Calculated properties

Task: estimate the HSE06-D3(BJ) on r2SCAN+rVV10 geometries result for a bilayer of GaSe-type Ga2SSe (Se-Ga-Ga-S from the bottom) on PtSe2 in AbC BaaB stacking (sites lettered from the bottom, anions in capitals, strained to a common lattice) (remark: not checked against measurements; sensitive to the layer spacing, which this method didn't relax).
Answer: energy relative to AbC AccA stacking -2.19 meV per unit cell